Computed values

Q: What does HSE06 hybrid DFT give for Ta3Tl (space group P4/mmm) (at 3 GPa)?
A: The calculated electronic band gap is 0.0 eV.

Task: estimate the HSE06 hybrid DFT result for InAuNi (space group Imma) (+1% uniaxial strain along [010]).
Answer: calculated electronic band gap 0.0 eV

Experimentally, unstrained AgInO2 (α, delafossite, R-3m) has a band gap of 1.9 eV.
Task: estimate the r2SCAN meta-GGA result for delafossite AgInO2 (space group R-3m) (-1% uniaxial strain along [11-20]).
Answer: calculated electronic band gap 0.7 eV

Task: estimate the r²SCAN+rVV10 result for AgCs3Te (space group P63/m) (-1% uniaxial strain along [0001]).
Answer: calculated electronic band gap 0.0 eV

Q: What does DD-PBE0+SOC give for AuAlSe2 (space group P42/m) (on the lattice of AgAlSe2)?
A: The calculated electronic band gap is 4.1 eV.

Q: What does DD-r²SCANH give for CdAgLaSb2 (space group P3m1)?
A: The calculated electronic band gap is 0.7 eV.

Q: What does HSE06 hybrid DFT give for Cs2Ga2BrCl5 (space group P1) (+1% biaxial strain in the (001) plane)?
A: The calculated electronic band gap is 4.8 eV.

Q: What does HSE06 hybrid DFT give for VMo2CrO6 (space group R3) (at 6 GPa)?
A: The calculated electronic band gap is 0.0 eV.

In the lab, unstrained TiMgO3 (R-3) shows a band gap of 3.7 eV (298 K).
Q: What does evGW@r²SCAN give for TiMgO3 (space group C2/m) (on the lattice of MgSiO3)?
A: The calculated electronic band gap is 7.5 eV.

Q: What does HISS give for PbGeSi3 (space group R3m) (on the lattice of SnGeSi3)?
A: The calculated electronic band gap is 0.0 eV.

Q: What does PBEsol+DMFT give for Co2Mo (space group Immm) (+1% biaxial strain in the (001) plane)?
A: The calculated electronic band gap is 0.0 eV.

Q: What does DFT (PBEsol) give for RhIr2 (space group Immm)?
A: The calculated electronic band gap is 0.0 eV.

Task: estimate the M06-SX result for Li2NaCsSe2 (space group P4mm).
Answer: calculated electronic band gap 2.8 eV

Task: estimate the B3LYP result for In6WO12 (space group R-3) (+3% biaxial strain in the (0001) plane).
Answer: calculated electronic band gap 3.8 eV

Q: What does GW (G0W0@HSE06) give for Ga2AlP2As (space group Imm2)?
A: The calculated electronic band gap is 2.3 eV.

Task: estimate the r2SCAN meta-GGA result for Al2S2Se (space group Immm).
Answer: calculated electronic band gap 1.3 eV